DFT results

r²SCAN run on MnFeSi4 (P4/mmm) finished: absorption of a small sphere in water (400 to 700 nm) = 7.7 μm²/μm³, absorption of a small sphere in water (700 to 1350 nm) = 4.2 μm²/μm³
r²SCAN run on Sn₂IrCa₈ (C2/m) finished: absorption of a small sphere in water (400 to 700 nm) = 20 μm²/μm³, absorption of a small sphere in water (700 to 1350 nm) = 6.0 μm²/μm³
r²SCAN run on Y4AuSeS2 (P2/m) finished: absorption of a small sphere in water (400 to 700 nm) = 32 μm²/μm³, absorption of a small sphere in water (700 to 1350 nm) = 9.4 μm²/μm³
r²SCAN run on NiScSb (P6₃/mmc) finished: absorption of a small sphere in water (400 to 700 nm) = 16 μm²/μm³, absorption of a small sphere in water (700 to 1350 nm) = 7.0 μm²/μm³
r²SCAN run on VTiSi (Pnma) finished: absorption of a small sphere in water (400 to 700 nm) = 13 μm²/μm³, absorption of a small sphere in water (700 to 1350 nm) = 5.0 μm²/μm³
r²SCAN run on Ti₆N (P-31m) finished: absorption of a small sphere in water (400 to 700 nm) = 14 μm²/μm³, absorption of a small sphere in water (700 to 1350 nm) = 4.1 μm²/μm³
r²SCAN run on In₆Ir₅ (Immm) finished: absorption of a small sphere in water (400 to 700 nm) = 19 μm²/μm³, absorption of a small sphere in water (700 to 1350 nm) = 5.2 μm²/μm³
r2SCAN+rVV10 run on Co3RhTe8 (C2/m) finished: absorption of a small sphere in water (400 to 700 nm) = 17 μm²/μm³, absorption of a small sphere in water (700 to 1350 nm) = 6.3 μm²/μm³